Task: estimate the rev-vdW-DF2 result for H–I bond scission in HI* to give H* and I* on Si-terminated tetragonal WSi₂(112) in the presence of 14.5 preadsorbed F per nm² (slab area 1.24 × 10⁻¹⁴ cm² per cell) (remark: this method missed its lab check on clean surfaces' barriers; the surface itself rearranges; the layer rearranges into a lower form than its reference; the layer has a lower arrangement that the search missed; counts from the reactant's rearranged layer; the top may be too high, as its layer is in a higher form than the reactant's; may include a further rebuilding of the surface).
Answer: activation energy (Ea) relative to the adsorbed reactant state 0.60 eV

Task: estimate the optB88-vdW//rev-vdW-DF2 result for the elementary step Al(CH₃)F₂* → Al(CH₃)F* + F* on D0₂₃-type ZrAl₃(110) with Al termination (remark: the same calculation in rev-vdW-DF2 missed its lab check).
Answer: activation energy (Ea) relative to the adsorbed reactant state 0.46 eV and transition-state energy referenced to the vapor-phase reactant -1.55 eV

Q: What does rev-vdW-DF2 give for HCHO* → CH₂* + O* on acac-precovered Rh(111) (1.9 acac/nm²) (1.57 nm² cell, acac: acetylacetonate) (remark: this method missed its lab check on clean surfaces' barriers)?
A: The activation energy (Ea) relative to the adsorbed reactant state is 1.11 eV and the reverse activation barrier from the separately adsorbed products is 1.28 eV.

Q: What does r2SCAN+rVV10//rev-vdW-DF2 give for the reaction AlCl2I* → AlClI* + Cl* on Al-terminated Ni2Al3(10-11) (remark: the same calculation in rev-vdW-DF2 missed its lab check)?
A: The activation energy (Ea) relative to the adsorbed reactant state is 0.47 eV and the transition-state energy referenced to the vapor-phase reactant is -2.34 eV.

Task: estimate the RPBE//rev-vdW-DF2 result for the surface reaction CHNC(a) → CH(a) + CN(a) on (Sc,Si)-terminated ScSi(010) in the c < a < b axis convention.
Answer: activation energy (Ea) relative to the adsorbed reactant state 0.86 eV

Q: What does optB88-vdW//rev-vdW-DF2 give for the reaction Mo(C₆H₆)₂* → Mo(cyclo[CCHCHCHCHCH])(C₆H₆)* + H* on Mo(321) precovered with 6.6 CO per nm² (slab area 1.67 × 10⁻¹⁴ cm² per cell) (remark: the same calculation in rev-vdW-DF2 missed its lab check on clean surfaces' barriers; a bond is so stretched that an adsorbate may be little more than its pieces)?
A: The activation energy (Ea) relative to the adsorbed reactant state is 0.85 eV.

Task: estimate the RPBE//rev-vdW-DF2 result for Al(CH₃)₂Cl₂* → Al(CH₃)Cl₂* + CH₃* on the Al/Cu-terminated η2-CuAl(001) surface, indexed with b < c < a.
Answer: activation energy (Ea) relative to the adsorbed reactant state 0.65 eV

Q: What does optB88-vdW//rev-vdW-DF2 give for the reaction Ru(dmpd)2* → Ru(CH3C(CH2)CHC(CH2)CH2)(dmpd)* + H* on Ru(10-15) precovered with 1.2 dmpd per nm² (1.69 nm² cell, dmpd: 2,4-dimethylpentadienyl) (remark: the same calculation in rev-vdW-DF2 missed its lab check on clean surfaces' barriers; an adsorbed state may be short-lived)?
A: The activation energy (Ea) relative to the adsorbed reactant state is 0.40 eV.

Task: estimate the RPBE//rev-vdW-DF2 result for bond scission in adsorbed CH₂C(C)C(C)CH₂ to give 2 CH₂CC* on the Al/Ru-terminated surface of RuAl(110).
Answer: activation energy (Ea) relative to the adsorbed reactant state 0.95 eV

Q: What does r2SCAN+rVV10//rev-vdW-DF2 give for the reaction CH3CCH* → CH2CCH* + H* on Si/Ti-terminated C54-TiSi2(131) (axes a < b < c) (remark: the same calculation in rev-vdW-DF2 missed its lab check)?
A: The activation energy (Ea) relative to the adsorbed reactant state is 0.79 eV and the transition-state energy referenced to the vapor-phase reactant is -2.19 eV.

Task: estimate the r2SCAN+rVV10//rev-vdW-DF2 result for the dissociation step *NH₂NH → *NH₂ + *NH on the (111) facet of Ni (remark: the same calculation in rev-vdW-DF2 missed its lab check).
Answer: activation energy (Ea) relative to the adsorbed reactant state 0.78 eV

Task: estimate the r2SCAN+rVV10//rev-vdW-DF2 result for the dissociation step *CCCH₂CH₂CH(O)CO → *CCCH₂CH₂CHO + *CO on the (100) facet of Ir (remark: the same calculation in rev-vdW-DF2 missed its lab check).
Answer: activation energy (Ea) relative to the adsorbed reactant state 0.61 eV

Q: What does rev-vdW-DF2 give for the Si₂Cl₆* → 2 SiCl₃* step on the Si-terminated TaSi₂(10-12) surface at a precoverage of 6.5 CH₃ per nm² (slab area 1.53 × 10⁻¹⁴ cm² per cell) (remark: this method missed its lab check on clean surfaces' barriers; the surface itself rearranges; the barrier may be too low, as DFT didn't follow the whole path)?
A: The activation energy (Ea) relative to the adsorbed reactant state is 2.01 eV and the transition-state energy referenced to the vapor-phase reactant is 1.53 eV.

Q: What does rev-vdW-DF2 give for SiHCH₃* dissociation to CH₃* + SiH* on Mo₅Si₃(110)-Si (remark: this method missed its lab check)?
A: The activation energy (Ea) relative to the adsorbed reactant state is 1.53 eV.

Q: What does r2SCAN+rVV10//rev-vdW-DF2 give for the reaction SiHCl₃* → SiHCl₂* + Cl* on Si-terminated NbSi₂(10-12) precovered with 3.9 N(CH₃)₂ per nm² (slab area 1.53 × 10⁻¹⁴ cm² per cell) (remark: the same calculation in rev-vdW-DF2 missed its lab check on clean surfaces' barriers; the barrier may be too low, as DFT didn't follow the whole path)?
A: The activation energy (Ea) relative to the adsorbed reactant state is 1.51 eV and the transition-state energy referenced to the vapor-phase reactant is 1.09 eV.

Q: What does RPBE//rev-vdW-DF2 give for COH(ads) → CO(ads) + H(ads) on tetragonal MoSi₂(110) (Mo/Si termination)?
A: The activation energy (Ea) relative to the adsorbed reactant state is 0.95 eV.

Task: estimate the RPBE//rev-vdW-DF2 result for the reaction Cu(P(CH3)3)(Cp)* → Cu(cyclo[CCHCHCHCH])(P(CH3)3)* + H* on Cu(111) (remark: the reactant is unbound in this method, so this means little).
Answer: activation energy (Ea) relative to the adsorbed reactant state 1.35 eV

Q: What does r2SCAN+rVV10//rev-vdW-DF2 give for the splitting of surface-bound Si₃H₈ into surface-bound SiH₃SiH₂SiH₂ and H on the Co/Si-terminated (100) face of CoSi already carrying 13.7 adsorbed silicon atoms per square nanometer (slab area 1.17 × 10⁻¹⁴ cm² per cell) (remark: the same calculation in rev-vdW-DF2 missed its lab check on clean surfaces' barriers; the slab's lower magnetic state isn't used)?
A: The activation energy (Ea) relative to the adsorbed reactant state is 0.69 eV, the reverse activation barrier from the separately adsorbed products is 1.80 eV and the transition-state energy referenced to the vapor-phase reactant is 0.13 eV.

Task: estimate the r2SCAN+rVV10//rev-vdW-DF2 result for CH₃CCH₂(ads) → CH₃CCH(ads) + H(ads) on NiSi(010) (Ni/Si termination, b < a < c) (remark: the same calculation in rev-vdW-DF2 missed its lab check).
Answer: activation energy (Ea) relative to the adsorbed reactant state 0.70 eV

Q: What does rev-vdW-DF2 give for *CH₂CHCH₂ → *CH₂CHCH + *H on the N/Ti-terminated TiN(100) facet (remark: this method missed its lab check)?
A: The activation energy (Ea) relative to the adsorbed reactant state is 1.94 eV.

Q: What does rev-vdW-DF2 give for the reaction Si3H8* → SiH3SiHSiH3* + H* on Si-terminated CoSi2(111) precovered with 2.7 Me-amd per nm² (1.49 nm² cell, Me-amd: N,N'-dimethylacetamidinate) (remark: this method missed its lab check on clean surfaces' barriers; the layer has a lower arrangement that the search missed; the surface itself rearranges; the layer rearranges into a higher form than its reference, and a lower one may exist)?
A: The activation energy (Ea) relative to the adsorbed reactant state is 0.69 eV and the transition-state energy referenced to the vapor-phase reactant is 0.19 eV.

Task: estimate the RPBE//rev-vdW-DF2 result for the reaction Hf(NH3)(Cp)* → Hf(Cp)* + NH3* on Hf/N-terminated HfN(100) (remark: only an estimate, as no saddle converged).
Answer: activation energy (Ea) relative to the adsorbed reactant state 0.09 eV

Q: What does r2SCAN+rVV10//rev-vdW-DF2 give for the reaction Al(CH3)2Cl* → Al(CH3)Cl* + CH3* on Al-terminated θ-CuAl2(001) precovered with 2.2 Me-amd per nm² (1.83 nm² cell, Me-amd: N,N'-dimethylacetamidinate) (remark: the same calculation in rev-vdW-DF2 missed its lab check on clean surfaces' barriers; the layer rearranges into a lower form than its reference; the layer has a lower arrangement that the search missed; the barrier may be too high, as the path starts above the reactants' lowest state; counts from the reactant's rearranged layer; the top may be too high, as its layer is in a higher form than the reactant's)?
A: The activation energy (Ea) relative to the adsorbed reactant state is 0.97 eV.

Task: estimate the rev-vdW-DF2 result for CH₃C(CH₂)NH₂* dissociation to CH₃C(CH)NH₂* + H* at the (111) surface of platinum (remark: this method missed its lab check).
Answer: activation energy (Ea) relative to the adsorbed reactant state 0.90 eV and transition-state energy referenced to the vapor-phase reactant -1.16 eV

Task: estimate the rev-vdW-DF2 result for the reaction PtCl2(CO)2* → PtCl2(CO)* + CO* on Si-terminated PtSi(011) (axes b < a < c) precovered with 3.8 N(CH3)2 per nm² (slab area 1.58 × 10⁻¹⁴ cm² per cell) (remark: this method missed its lab check on clean surfaces' barriers; an adsorbed state may be short-lived; it may split as it lands; DFT didn't follow the whole path).
Answer: activation energy (Ea) relative to the adsorbed reactant state 0.44 eV

Q: What does RPBE//rev-vdW-DF2 give for the reaction HfBr3* → HfBr2* + Br* on Si-terminated HfSi(210) (axes b < c < a) (remark: the saddle has no imaginary mode on a rigid slab)?
A: The activation energy (Ea) relative to the adsorbed reactant state is 0.65 eV.

Q: What does RPBE//rev-vdW-DF2 give for the reaction Sc(Me-amd)Cp2* → Sc(Me-amd)(Cp)* + (Cp)* on Al/Sc-terminated Al3Sc(111) precovered with 6.9 CH3 per nm² (2.03 nm² cell, Me-amd: N,N'-dimethylacetamidinate) (remark: only an estimate, as no saddle converged; the reactant is unbound in this method, so this means little)?
A: The activation energy (Ea) relative to the adsorbed reactant state is 3.11 eV.

Q: What does optB88-vdW//rev-vdW-DF2 give for *SiH₂I → *SiHI + *H on the Si/Ti-terminated Ti₅Si₃(0001) facet (remark: the same calculation in rev-vdW-DF2 missed its lab check; the program warned about an electronic state)?
A: The activation energy (Ea) relative to the adsorbed reactant state is 0.37 eV.

Task: estimate the optB88-vdW//rev-vdW-DF2 result for the surface reaction CCHCHCHCC* → CHCHCHC* + C2* on the Si termination of TiSi(210) indexed with b < c < a (remark: the same calculation in rev-vdW-DF2 missed its lab check; a much lower path may exist).
Answer: activation energy (Ea) relative to the adsorbed reactant state 1.67 eV

Task: estimate the optB88-vdW//rev-vdW-DF2 result for the surface reaction Ni(cyclo[CCHCHCHCH])(CH₂CHCH₂)(ads) → Ni(CH₂CHCH₂)(ads) + cyclo[CCHCHCHCH](ads) on NiAl(100) (Al termination) (remark: the same calculation in rev-vdW-DF2 missed its lab check; an adsorbate's ring lies on the surface, and has nearly left its metal; the saddle has no imaginary mode on a rigid slab; close to its periodic image, so may depend on the cell's size).
Answer: activation energy (Ea) relative to the adsorbed reactant state 0.42 eV

Q: What does RPBE//rev-vdW-DF2 give for the surface reaction Mo(PF₃)* ⟶ Mo* + PF₃* over beta-Mo₂N (001) with Mo/N termination (remark: further bonds break past the saddle)?
A: The activation energy (Ea) relative to the adsorbed reactant state is 0.36 eV.

Q: What does r2SCAN+rVV10//rev-vdW-DF2 give for the reaction Ti(N(CH3)2)2Cl2* → Ti(N(CH3)2)2Cl* + Cl* on Al-terminated γ-TiAl(110) precovered with 3.7 N(CH3)2 per nm² (slab area 1.37 × 10⁻¹⁴ cm² per cell) (remark: the same calculation in rev-vdW-DF2 missed its lab check on clean surfaces' barriers; the energy of spin polarization is rev-vdW-DF2's; the program warned about an electronic state; the layer rearranges into a higher form than its reference, and a lower one may exist; the slab's lower magnetic state isn't used)?
A: The activation energy (Ea) relative to the adsorbed reactant state is 1.17 eV and the transition-state energy referenced to the vapor-phase reactant is 0.53 eV.